First-principles data

Within r²SCAN, Co$_9$Pd in No. 38 is found to have a formation energy of 0.05 eV/atom.
Within r²SCAN, Lu$_2$TeO$_6$ in No. 41 (no spin) is found to have a formation energy of -2.65 eV/atom.
TaNb$_2$O$_5$ in No. 11 was studied in r²SCAN, where its formation energy equals -2.66 eV/atom.
ZnBeWMoN$_4$ in No. 156 was studied in r²SCAN, where its formation energy equals -0.66 eV/atom.
Within r2SCAN+U, MgMn3O4 in P-43m is found to have a formation energy of -2.19 eV/atom.
LaCu$_3$O$_6$ in No. 88 was studied in r²SCAN, where its formation energy equals -1.40 eV/atom.
NiO in No. 194 was studied in r2SCAN+U, where its formation energy equals -1.21 eV/atom. When NiO (Fm-3m) is measured, the formation enthalpy is -57.5 kcal/mol (298 K).
Within r2SCAN+rVV10, Y$_2$TaS$_5$ in No. 147 is found to have a formation energy of -1.89 eV/atom.
YSe$_2$F in No. 63 was studied in r2SCAN+rVV10, where its formation energy equals -2.16 eV/atom.
CuInZrTe$_4$ in No. 6 was studied in r2SCAN+rVV10, where its formation energy equals -0.58 eV/atom.
Si$_3$P$_2$H$_6$ in No. 199 was studied in r²SCAN, where its formation energy equals -0.07 eV/atom.
Ti2RhCu2Ge2Si2 in Cmcm was studied in r²SCAN, where its formation energy equals -0.38 eV/atom.